DFT-r2SCAN gives TbCuS₂ (space group P2₁/c) a mean polar LO phonon energy of 32 meV.
DFT-r2SCAN predicts that α-NaFeO2-type SrHfN₂ (300 K) has a phonon thermal conductivity in the a direction inside one 100 nm grain of 6.3 W m-1 K-1, a phonon thermal conductivity in the b direction inside one 100 nm grain of 6.3 W m-1 K-1 and a lattice thermal conductivity along the c axis within a single 100 nm grain of 4.0 W m-1 K-1.